Computed values

| Formula | Case | Functional | Remark | O 1s core-level binding energy (CLBE, from the surface's pre-adsorption vacuum level, aligned to one measured peak) [eV] | O 1s CLS relative to the substrate component [eV] | Initial-state contribution to the O 1s core-level shift relative to the substrate peak [eV] | O 1s XPS shift due to final-state effects, measured from the substrate's own peak [eV] |
|---|---|---|---|---|---|---|---|
| amorphous HfO<sub>2</sub> with a surface OH density of 6.7 nm⁻² | surface O atom (bonded to 3 Hf; 3.9 Å below the adsorbate-free surface's top heavy atom) beside reacted WCl6 (split into Cl5W (on Hf and O) and Cl (on Hf)), adsorbed at a surface density of 0.84 × 10¹⁴ per cm² | r2SCAN ΔSCF on r2SCAN+rVV10 geometries | its lab check passed, but had no case like this; one small patch, and a learned potential made the glass; other products may be lower | 534.13 | -0.21 | -0.26 | 0.05 |